{"formula": "VMoFe", "sg": "P4/nmm", "case": "on the lattice of VCrFe", "xc": "DFT-PBEsol", "net magnetic moment [μB per atom]": 0.44}
{"formula": "trigonal CoAgAl", "sg": "P3m1", "xc": "PBEsol+SOC", "net magnetic moment [μB per atom]": 0.51}
{"formula": "tetragonal Ni4Cu5", "sg": "I4/mmm", "xc": "mTASK", "net magnetic moment [μB per atom]": 0.25}
{"formula": "triclinic Cs2RbVF6", "sg": "P-1", "xc": "DFT (r2SCAN)", "net magnetic moment [μB per atom]": 0.20}
{"formula": "SrMoF6", "sg": "Fm-3m", "xc": "DFT (LDA)", "net magnetic moment [μB per atom]": 0.25}
{"formula": "trigonal SnTaVS6", "sg": "P-31m", "xc": "HSE06+D3(BJ)", "remark": "not the ground state", "net magnetic moment [μB per atom]": 0.15}
{"formula": "Cr2Co3Ir3", "sg": "Fmmm", "case": "+1.5% uniaxial strain along [100]", "xc": "DFT (r2SCAN)", "remark": "doubtful", "net magnetic moment [μB per atom]": 0.04}
{"formula": "orthorhombic Mn3Co3Ni2", "sg": "Immm", "xc": "DFT-PBEsol", "remark": "doubtful", "net magnetic moment [μB per atom]": 1.55}